Simulation summary

In3AlN4 (space group Pmm2) by PET-OMAD-S+D3(BJ) (machine-learned potential) => Debye temperature derived from elastic moduli 426.7 K
hcp Re (space group P63/mmc), +1.5% biaxial strain in the (0001) plane by EAM (force field) (remark: without LO-TO splitting) => highest phonon wavenumber at q = 0 (without LO–TO splitting) 249 1/cm
ordered Hf0.25Ti0.75O2 (space group P2, No. 3) by PET-OMAD-S+D3(BJ) (machine-learned potential) => mean atomic volume 10.4 Å^3/atom
Ga1 In1 P1 Sb1 (space group P3m1, No. 156), +1% (0001) biaxial strain by DFT (PBE) => minimum optical phonon frequency ω_min at the Γ point (imaginary modes negative) 40.59 1/cm
C1 In4 N3 (space group Pm-3m, No. 221), in the Zr4CN3 lattice by PET-MAD-S 1.6 (machine-learned potential) => longitudinal acoustic velocity (polycrystalline average) 6.311 km/s, vt (polycrystal) 3.465 km/s, Debye temperature derived from elastic moduli 497.3 K
SnNbGe2 (space group P3m1) by DFT (PBE) => density of states within about 0.2 eV of the Fermi energy 0.722 states/eV per atom, Fermi-surface average of vF 2.858 10⁵ m/s
SrCaTi2O6 (space group Cmmm) by r2SCAN+D3(BJ)-ATM => hole effective mass mh* harmonically averaged over directions 1.144 m_e
β-Mg2P2O7 (space group C2/m) by DFT (PBEsol) => theoretical Eg^dir 5.639 eV
lanthanum yttrium aluminum oxide LaYAl2O6 (space group R32, No. 155), -1.6% (0001) biaxial strain by MACE-MPA-0 (machine-learned potential) => mean atomic volume 10.6 Å^3/atom
MoP (space group P-6m2) by DFT-LDA => minimum optical phonon frequency ω_min at the Γ point (imaginary modes negative) 417.3 1/cm
strontium titanium ruthenium oxide Sr2TiRuO6 (space group I4/m, No. 87), uniaxial strain ε = +1.5% along [001] by DFT (PBE) => magnetization M 0.20 Bohr magnetons per atom
iridium oxide IrO2 (space group P42/mnm, No. 136), -0.75% (001) biaxial strain by PET-OMat-S (machine-learned potential) => total energy per atom referenced to zero strain 1.576 meV per atom, mean in-plane stress σ∥ (positive = tensile) -3.140 GPa